aluminium nitride, Hf-vacancy pair (Hf_Al–Vac_N), net spin 1 μB at charge +3 and 0 μB at charge +2 by DD-r2SCAN + one-dimensional multiphonon theory with HSE06 coupling (remark: the pair isn't bound at some charges; the repulsion is overstated; such values missed their lab check badly, and real capture can be far faster) → direct NMP hole capture cross section, 300 K, charge state +2 1e-20 cm²
sinoite (disilicon dinitride oxide), Si-site Ge (Ge_Si), net spin 0 μB at charge 0 and 1 μB at charge -1 by r2SCAN + one-dimensional multiphonon theory with HSE06 coupling (remark: one charge is never the lowest (negative U); from an extrapolated curve; such values missed their lab check badly, and real capture can be far faster) → electron trapping cross-section at 300 K, direct multiphonon mechanism, trap charge 0 before capture 5.8e-19 cm²
beta-carborundum, Si-site Fe (Fe_Si), net spin 4 μB at charge 0 and 5 μB at charge -1 by HSE06 + one-dimensional multiphonon theory (remark: other routes probably dominate; such values missed their lab check badly, and real capture can be far faster) → electron trapping cross-section at 300 K, direct multiphonon mechanism, trap charge 0 before capture 7.4e-20 cm², electron trapping cross-section at 150 K, direct multiphonon mechanism, trap charge 0 before capture 6.5e-20 cm², electron trapping cross-section at 450 K, direct multiphonon mechanism, trap charge 0 before capture 1.3e-19 cm², C_n (300 K, direct multiphonon capture, defect charge q = 0 before capture) 1.5e-12 cm³/s, E_a of the electron capture cross section around 300 K, defect initially in charge state 0 0.02 eV
monoclinic HfO2 [P21/c], C on O's site next to Si on Hf's site, on the O site with 4 Hf neighbours at a mean 2.20 Å, net spin 0 μB at charge +2 and 1 μB at charge +1, in a metastable form at charge +2 by DD-r2SCAN + one-dimensional multiphonon theory with HSE06 coupling (remark: it has rearranged away from the named sites; one charge is never the lowest (negative U); the host also self-traps holes; such values missed their lab check badly, and real capture can be far faster) → direct NMP hole capture cross section, 300 K, charge state +1 2.2e-22 cm²